Formula & Space group & Case & Method & Remark & Result \\
\hline
CsAgF3 & I4/mcm & - & PBEsol & - & formation enthalpy -1.89 eV atom⁻¹ \\
KBa2SbO & C2/m & - & SevenNet-l3i5 (machine-learned potential) & - & average volume per atom 31.6 Å^3/atom \\
ZrNbGe2Sb2 & P4mm & - & HSE06 & - & mean density of states in a window of roughly ±0.4 eV centred on E_F 0.248 states/eV per atom \\
ScSb3Se4Te2 & Pm & sheet, thickness of 2 layers & MVS & doubtful & IP 3.93 eV \\
γ-Ba4Ta2O9 & P63/m & In_Ta defect, 1 in every 4 substituted & BEEF-vdW & - & M_tot per cell 2 μB; largest local magnetic moment (spin contribution) 0.423 μB \\
Y2Cu3Si & Pmm2 & In_Si defect, 1 in every 4 substituted & optB86b-vdW & - & mean density of states in a window of roughly ±0.4 eV centred on E_F 0.604 states/eV per atom \\
WP2(100) & Cmc21 & 4.7 Å slab & GAM & doubtful & mean density of states in a window of roughly ±0.2 eV centred on E_F 0.640 states/eV per atom \\
Pb2CdTe3 & Immm & - & PBEsol & - & Hill shear modulus 21.25 GPa; Hill Young's modulus E_H 55.42 GPa; Poisson's ratio (Hill) 0.304; polycrystalline P-wave velocity 3.059 km/s; polycrystalline shear wave velocity 1.624 km/s; Debye temperature derived from elastic moduli 171.6 K \\